Within r²SCAN+rVV10 shifted to the HSE06 gap, RbPCl4 [C2/m] is found to have an onset of direct absorption at 1 per μm of 4.55 eV, a calculated onset above band gap of 0.13 eV, an onset of direct absorption at 10 per μm of 4.79 eV, a direct absorption at 589 nm of 0.00 per μm and an efficiency of an ideal solar cell 0.5 μm thick by direct absorption of 0.0 %.
Ra(HF2)2 [Fddd] was studied in r²SCAN shifted to the HSE06 gap, where its refractive index at 589 nm (along a) equals 1.42, its refractive index at 589 nm (along b) equals 1.41 and its refractive index at 589 nm (along c) equals 1.39.